Simulation summary

At the DFT (PBEsol) level, the (010) surface of Sc3Zn4Al2 (C2/m) (8.6 Å film) shows a work function φ of 4.25 eV.
According to DFT-LDA, the (110) surface of tetragonal Ca2AuGa (P4/mmm) (thickness t = 7.6 Å) has a work function φ of 2.87 eV.
According to r2SCAN+rVV10, the (111) surface of cubic La2NiGa6 (Fm-3m) (thickness t = 10.2 Å) has a work function φ of 3.90 eV.
At the HSE06 hybrid DFT level, a film with its surfaces parallel to the (11-20) planes of Zr4GeC2As (approximately 8 Å thick, with Hf on the outermost Zr sites) shows a work function φ of 3.69 eV.
According to DFT (PBEsol), the (11-20) surface of Ti2GaC MAX phase (P63/mmc) (7.6 Å film) has a work function φ of 3.17 eV.
According to optB88-vdW, a film with its surfaces parallel to the (110) planes of RuNi2Cu2Al5 (film thickness ~8 Å, plane indexed on the ordered lattice, Pt replacing the outermost Al atoms) has a work function φ of 5.28 eV.
According to r2SCAN+D3(BJ), a nanosheet of monoclinic TaSn4S5Se5 (Cm) (1 monolayer) (remark: doubtful) has a work function φ of 5.48 eV.
At the r2SCAN+SOC level, the (001) surface of orthorhombic V3Ru (Cmcm) (thickness t = 4.2 Å) shows a work function φ of 4.55 eV.